DFT results

compound & space group & method & theoretical single-layer band gap [eV] \\
\hline
monoclinic KCeI$_{4}$ & C2/m & DFT-HSE06 & 3.67 \\
NpCl3F & C2/m & DFT-HSE06 & 3.22 \\